Computed values

| crystal | space group | system | method | WF [eV] |
|---|---|---|---|---|
| Pt2PdGe4 | R-3m | (11-20)-oriented surface, slab thickness = 7.9 Å | MS-PBEl | 4.63 |